Computed values

rev-vdW-DF2 with spin-orbit coupling run on bilayer WSe2 (bottom)/MoSSe (top, S-Mo-Se going up) with stacking sequence AbA CaC, registry given bottom first, anions in caps, strained to a shared lattice constant a (remark: not checked against measurements) finished: energy of the valence band top at K measured from the vacuum level above = -4.396 eV, layer-resolved VBM weight (layer 1, numbered bottom to top) = 99 %, layer-resolved VBM weight (layer 2, numbered bottom to top) = 1 %, conduction band minimum at K relative to the top vacuum level = -4.020 eV, contribution of layer 1 from the bottom to the conduction band minimum = 0.00 %, contribution of layer 2 from the bottom to the conduction band minimum = 100 %
ωB97X-D3(BJ) run on transition state of the gas-phase protolysis Mo(N(CH3)2)4 + HCl → Mo(N(CH3)2)3Cl + HN(CH3)2, singlet reaction channel finished: absolute value of the imaginary frequency = 107 cm^-1, Hirshfeld partial charge summed over the first reactant's atoms = -0.05 e
dielectric-dependent range-separated hybrid r2SCAN run on W-site Sc in free-standing 2H-WSe2 single layer (remark: such values missed their lab check) finished: E(2−/−) - E_VBM = 2.08 eV, E_CBM - E(2−/−) = 0.50 eV, (-1/-2) charge transition level relative to the vacuum level = -3.69 eV
LAK on r2SCAN geometries run on amorphous InZnO_x (In/Zn = 1/3), In atom (bonded to 5 O; 3.83 Å from the defect) at interstitial H (charge -1; as H on metal; nearest metals Zn at 1.8 Å, Zn at 1.9 Å, In at 2.1 Å, Zn at 2.9 Å and Zn at 3.0 Å) (remark: such values missed their lab check, which had only other elements; a learned potential made the glass; usually not the lowest form at this charge) finished: nuclear quadrupole interaction constant C_Q(¹¹⁵In) = 67 MHz
GGA-PBEsol run on the La adatom on Si-terminated ThSi2-type LaSi2(001), ideal cut, lowest-energy termination (remark: the same calculation in r2SCAN missed its lab check on pure metals' adatoms; no saddle was resolved above the path's highest minimum; the saddle point is unconfirmed; this ideal face wouldn't be stable in equilibrium) finished: E_mig along the slower of two orthogonal surface directions = 0.78 eV, activation energy of diffusion, formation plus migration (along the slower of two perpendicular surface axes, stoichiometric crystal at 300 °C) = 2.72 eV, migration energy barrier ΔEm for the faster of two perpendicular axes in the surface plane = 0.79 eV, activation energy of diffusion, formation plus migration (along the faster of two perpendicular surface axes, stoichiometric crystal at 300 °C) = 2.72 eV
HSE06 run on La on Ru's site in a stack of amorphous SiO2 between Ru(0001) electrodes with 1.1 more O per nm², 1.2 Å from the electrode's outer plane at interface 1, at a site bonded to 1 O + 9 Ru, 10.5×10¹³ per cm² (remark: one site in one model; the defect moves or rebonds away from this site; run without spin) finished: lanthanum Bader charge = 1.67 e
HSE06 run on Li and Si co-doped wurtzite AlN (8.33% and 16.7% of cation sites, respectively), zero stress, one Al36Si8Li4N48 special quasirandom structure (SQS) finished: basal-plane static dielectric constant at fixed strain = 8.09, ε∥(0) for E ∥ c at fixed strain = 9.14
scalar-relativistic r2SCAN run on pair of neutral Cd and Xe atoms in vacuum, energetically lowest electronic state obtained finished: HOMO energy at 0.8 Å = -2.66 eV, HOMO energy at 0.9 Å = -2.67 eV, HOMO energy at 1 Å = -2.94 eV, HOMO energy at 1.1 Å = -3.21 eV, HOMO energy at 1.2 Å = -3.36 eV, HOMO energy at 1.3 Å = -3.45 eV
RPBE on r2SCAN+rVV10 geometries run on orthorhombic (Pca2_1) Hf0.5Zr0.5O2(001) ferroelectric capacitor with W(110) electrodes at zero bias, 8 cation planes thick, ordered alloy, bcc W strained to fit the film, abrupt single-domain model, polarization counted from cubic fluorite, with 1/2 O added and 1/2 H added for each outermost cation at its top interface, polarized away from the top interface (remark: the same calculation in HSE06 missed its lab check) finished: n-type SBH (polarization away from the interface) = 1.47 eV, Schottky barrier for electrons ΦBn (P toward the contact) = 1.68 eV, EF − EV at the interface that the polarisation points away from = 2.69 eV, EF − EV at the interface that the polarisation points towards = 2.48 eV
rev-vdW-DF2//r2SCAN+rVV10 run on Si(111), with one H on each top Si atom, etch step (*Si)SiF3 → *SiF + SiF2(g) (SiF2 leaving; once the site has reacted with 2 HF), 1.15 nm² cell (remark: not checked against measurements) finished: reaction energy to the adsorbed products, before desorption = 1.40 eV
rev-vdW-DF2//r2SCAN+rVV10 run on anatase TiO2(001) ALD starting surface with 4.7 terminal hydroxyls (OH) per nm², reaction O-H* + Ti(NMe2)4 → O-Ti(NMe2)3* + HNMe2 (first ligand exchange), 1.28 nm² simulation cell (remark: r2SCAN+rVV10 missed its lab check on barriers; no saddle was found) finished: overall reaction barrier, maximum energy rise from any state to a subsequent state, including product desorption = 0.57 eV
r2SCAN+rVV10 run on pseudomorphic V overlayer on Au(100), 2 monolayers finished: work function Φ = 3.68 eV, nearest-neighbour distance between first-layer atoms and substrate Au atoms = 2.74 angstrom, Bader charge per atom in the first layer = 0.48 e, abs(μ_spin) per atom (Hirshfeld, top layer) = 2.50 μ_B, d-band center of the topmost atomic layer (EF = 0) = 0.83 eV